ordered AlP0.5As0.5 [No. 1], neutral interstitial H atom, 32-site supercell, all Δμ = 0 relative to the elemental phases by MACE-MPA-0 (machine-learned potential) => defect formation enthalpy ΔHf 1.06 eV
intermetallic CaCu2Al [No. 194], neutral Cu antisite on the Al site, 32-site supercell, all Δμ = 0 relative to the elemental phases by r2SCAN+D4 (remark: doubtful) => defect formation enthalpy ΔHf 0.91 eV
tantalum cobalt boride TaCo2B4 [No. 71], neutral Co antisite on the Ta site, 35-site supercell, all Δμ = 0 relative to the elemental phases by DFT-r2SCAN (remark: doubtful) => defect formation enthalpy ΔHf 3.04 eV
intermetallic RuCo2PtAl4 [No. 166], neutral Al antisite on the Pt site, 32-site supercell, all Δμ = 0 relative to the elemental phases by r2SCAN+rVV10 => defect formation enthalpy ΔHf 2.36 eV
As2 Cd1 Si1 [No. 115], neutral Cd antisite on the As site, 32-site supercell, all Δμ = 0 relative to the elemental phases by PET-OMat-S (machine-learned potential) => defect formation enthalpy ΔHf 0.86 eV
PdZn3 [I4/mmm], neutral Zn vacancy (site 1 of 2), 36-atom cell, Zn-rich by DFT-HSE06 (remark: doubtful: it includes the strain energy of another functional's geometry) => defect formation enthalpy ΔHf 1.02 eV
intermetallic Sr2Au3Ag [No. 8], neutral missing Sr atom (site 2 of 2), 24-site supercell, all Δμ = 0 relative to the elemental phases by PET-OMat-S (machine-learned potential) => defect formation enthalpy ΔHf 2.58 eV
V3Cr5 [P4/mmm], neutral O interstitial, 32-atom cell, Cr-rich by DFT-r2SCAN => defect formation enthalpy ΔHf -1.33 eV
intermetallic TaMoCuAl8 [No. 8], neutral missing Al atom (next to 8 Al, 2 Mo and 2 Ta), 33-site supercell, all Δμ = 0 relative to the elemental phases by DFT-HSE06 (remark: doubtful: it includes the strain energy of another functional's geometry) => defect formation enthalpy ΔHf 2.17 eV
ordered Ga0.875Al0.125As [No. 8], neutral As antisite on the Ga site (site 3 of 7), 48-site supercell, all Δμ = 0 relative to the elemental phases by DFT-r2SCAN (remark: doubtful: it includes the strain energy of another functional's geometry) => defect formation enthalpy ΔHf 2.51 eV
Hg5 S1 Se1 Te3 [No. 8], neutral S antisite on the Te site (site 2 of 3), 30-site supercell, all Δμ = 0 relative to the elemental phases by SevenNet-0+D3(BJ) (machine-learned potential) => defect formation enthalpy ΔHf -0.18 eV
Zr2NbPt9 [P4/mmm], neutral Nb-on-Pt antisite (site 2 of 4), 24-atom cell, from the pure elements by DFT-HSE06 (remark: doubtful: it includes the strain energy of another functional's geometry) => defect formation enthalpy ΔHf 1.51 eV